## cubic Mg₄Rh₇As₆ (Im-3m)
r²SCAN results
E_form: -0.70 eV/atom

## orthorhombic YAlTe₃ (Ama2)
r2SCAN+rVV10 results
E_form: -1.07 eV/atom